First-principles data

oxygen interstitial near the heterointerface of an amorphous HfO2 film on amorphous In3GaZn2O8, in amorphous In3GaZn2O8, 4.3 Å from interface 2, coordinated by 2 In and 2 Zn in charge state +2 and by 3 In and 1 Zn in charge state -2 / TASK (remark: one site in one model; the glass itself may hold the carrier; the defect moves or rebonds away from this site; its depth differs with its charge; the same calculation in HSE06 missed its lab check) / ε(+2/+1) − E_VBM, a-In3GaZn2O8 0.13 eV
oxygen interstitial near the heterointerface of an amorphous Al2O3 film on amorphous In3GaZn2O8, a-In3GaZn2O8, distance to interface 1: 2.8 Å, bonded neighbors at q = +2: 1 In, 1 O, 1 Zn, at q = -2: 1 Al, 2 In, 1 Zn / r²SCAN (remark: one site in one model; the glass itself may hold the carrier; not converged with the cell's size; the same calculation in HSE06 missed its lab check) / ε(+1/0) − E_VBM, a-In3GaZn2O8 0.43 eV